clean β-Si3N4(0001) slab, C atom (bonded to 3 H and C; 2.6 Å above the adsorbate-free surface's top heavy atom) of intact adsorbed AlEt3, adsorbate coverage of 0.67 per nm² | HSE06 ΔSCF on r2SCAN+rVV10 geometries (remark: not checked against measurements; the surface is metastable, as it has a lower form; at best metastable, as a reacted form is lower) | core-level C 1s binding-energy shift (relative to C bonded to 3 H and C in gaseous AlEt3): 0.56 eV
low quartz (SiO2), defect pair of germanium at the silicon position and magnesium at the silicon position, charge -1, spin 1/2, about C1 symmetry, nucleus: O with 1 Ge at 1.74 Å and 1 Mg at 1.97 Å, with the most spin | HSE (remark: HSE06, which gave the structure, may spread the hole too far) | principal ¹⁷O hyperfine value (smallest in size): 41.7 MHz | principal ¹⁷O hyperfine value (middle in size): 43.3 MHz | principal ¹⁷O hyperfine value (largest in size): -215 MHz | core-polarization part of the isotropic ¹⁷O hyperfine coupling: 73.2 MHz
N interstitial at the coincidence-site interface between Si-terminated CoSi2(111) and Ta-terminated WC-type TaN(0001), 0.86 nm² of interface per solute atom, surface cell ratio 7:12, relative rotation 10.9°, residual TaN strain -2.2% / -2.2% | r²SCAN (remark: not checked against measurements; an idealized interface, with no sites tried inside the TaN) | segregation energy from its most stable form, which pushes one Co off its site into an interstice, in bulk CoSi2 (negative if bound) (most stable site): -2.24 eV
scission of surface-bound CH3OH into surface-bound CH3 and OH on Mo(321) predosed with F to 10.8 atoms/nm², slab cell with a surface area of 1.11 nm² | rev-vdW-DF2 (remark: a structure isn't fully relaxed) | C-O distance in the transition state (breaking bond): 2.51 Å | magnitude of the transition state's imaginary frequency (rigid slab): 327 cm-1 | net Bader charge on the adsorbate in the transition state: -0.46 e | zero-point correction to the forward barrier: -0.24 eV